{"compound": "monoclinic K3Nd2YSe6", "space_group": "C2/m, No. 12", "method": "r2SCAN+rVV10", "enthalpy of formation [eV per atom]": -2.04}
{"compound": "monoclinic W2Ga2Al7", "space_group": "C2/m, No. 12", "method": "r2SCAN", "V/N [Å^3/atom]": 16.0}
{"compound": "Ra3Bi2MgO9", "space_group": "P-3m1", "method": "r2SCAN", "modulus of the magnesium nuclear quadrupole coupling e²Qq/h [MHz]": 0.270, "highest zero-field quadrupole resonance frequency of the Mg nuclei [MHz]": 0.081}
{"compound": "cubic NbMoMn4", "space_group": "F-43m, No. 216", "method": "r2SCAN", "ε2^inter(0.5 eV)": 78, "ε2^inter(0.75 eV)": 52, "ε2^inter(1 eV)": 42, "ε2^inter(1.25 eV)": 42, "ε2^inter(1.5 eV)": 39, "ε2^inter(2 eV)": 29}